At the WC level, AlN [F-43m] shows a computed maximum gap around the Fermi energy of 3.193 eV and a computed E_gap (HOMO-LUMO) of 3.193 eV. When it is measured, the band gap is 5.34 eV (zinc blende, indirect).

According to DFT-PBEsol, a neutral O vacancy (site 6 of 6) in HgZnSeSO8 [Pm] (24-atom cell) has a computed maximum gap around the Fermi energy of 1.824 eV and a computed E_gap (HOMO-LUMO) of 1.824 eV.

According to HSE06@PBE, a neutral H interstitial in KBr [Pm-3m] (32-atom cell) has a computed maximum gap around the Fermi energy of 2.705 eV, a computed E_gap (HOMO-LUMO) of 2.705 eV, a net magnetic moment of the simulation cell (spin only) of 1 μ_B and a largest on-site spin moment of 0.196 μ_B. Experiment gives undoped KBr (Fm-3m) a band gap of 7.5 eV.

According to DFT-PBEsol, a Se substitutional on As (Se_As) (next to 3 Al and 1 In) in InAl2As3 [Imm2] (16.7% Se substitution) has a computed maximum gap around the Fermi energy of 0.435 eV and a computed E_gap (HOMO-LUMO) of 0.000 eV.

According to DFT (LDA), a neutral As-on-Ga antisite defect (As_Ga) in CuAu-ordered Ga0.5Al0.5As (64-atom simulation cell) has a computed maximum gap around the Fermi energy of 0.303 eV and a computed E_gap (HOMO-LUMO) of 0.303 eV.

According to DFT-PBE, a Sr substitutional on Ba (Sr_Ba) in Ba2HfZrO6 [Fm-3m] (1 out of 8) has a computed maximum gap around the Fermi energy of 3.325 eV and a computed E_gap (HOMO-LUMO) of 3.325 eV.

According to DFT-PBE, Mg5Zn2O7 [C2/m] has a computed maximum gap around the Fermi energy of 2.993 eV and a computed E_gap (HOMO-LUMO) of 2.993 eV.

According to PBE0@PBE, Mg2ZnO3 [C2/m] has a computed maximum gap around the Fermi energy of 5.348 eV and a computed E_gap (HOMO-LUMO) of 5.348 eV.